Computed values

Formula	Case	Method	Remark	net growth per cycle (GPC) of Rh at 300 °C [atoms/nm²]	net growth per cycle (GPC) of Rh at 400 °C [atoms/nm²]
thermal (plasma-free) ALD of Rh on Rh(111), Rh(CH2CHCH2)(CO)2 + NH3 chemistry	doses: 10 Pa for 2 s then 100 Pa for 10 s, with 5 s purges	a mean-field microkinetic model on r2SCAN+rVV10//rev-vdW-DF2 (worse than guessing on published processes)	this model missed its lab check; the model has no sink for the precursor's carbon, so any that stays limits growth; the slab's lower magnetic state isn't used; unlimited, CVD-like growth from an endless supply of gas, with solid C favoured	6.3	220